Computed values

Al2MoO5 (C2/m) | DFT (r2SCAN) | E_form -2.8 eV per atom
Yb3Mg2Si3 (Cmcm) | DFT (r2SCAN) | E_form -0.5 eV per atom
CoGaTaS5 (P1) | r²SCAN+rVV10 | E_form -0.8 eV per atom
CuInSn2SiN4 (P21/c) | r²SCAN+rVV10 | E_form -0.3 eV per atom